Calculated properties

With r2SCAN meta-GGA, we obtain for WTiO₅ (Cm, no. 8) a mean electron mass of 0.74 electron masses. With r²SCAN+D3(BJ), we obtain for Hf2Sn3S6Se4 (P3m1) (at 3 GPa) a mean electron mass of 0.51 electron masses. Calculations on LaPS (Pnma) (+1.5% uniaxial strain along [100]) with DFT (PBEsol) (remark: doubtful: the gap is so narrow that the bands may be inverted) yield a mean electron mass of 0.33 electron masses. Calculations on La₂SiO₅ (lanthanum oxyorthosilicate) (C2/c, no. 15) (+3% biaxial strain in the (001) plane) with r2SCAN meta-GGA yield a mean electron mass of 0.77 electron masses. Calculations on Cd₂SiGeO₆ (R-3, no. 148) (R-3 order with 100% unlike pairs) with r2SCAN meta-GGA yield a mean electron mass of 0.26 electron masses. With DFT (PBEsol), we obtain for Al₃InO₆ (C2/m, no. 12) a mean electron mass of 0.34 electron masses. Calculations on InSH (Pm, no. 6) (-2% uniaxial strain along [001]) with DFT-LDA yield a mean electron mass of 0.29 electron masses. Calculations on SbGa₃Se₄Te₂ (Cm, no. 8) with r2SCAN meta-GGA yield a mean electron mass of 0.57 electron masses. With DFT (PBEsol), we obtain for ZnCdTe₂ (Pna2₁, no. 33) (-3.6% uniaxial strain along [001]) a mean electron mass of 0.08 electron masses. With HSE06+D3(BJ), we obtain for C2HgN2Se2 (P21/c) a mean electron mass of 1.00 electron masses. Calculations on InGa3S4 (R3m) with MS0 yield a mean electron mass of 0.22 electron masses. With DFT-LDA, we obtain for C₁₀H₆Br₆N₂O₂ (P-1, no. 2) a mean electron mass of 1.50 electron masses.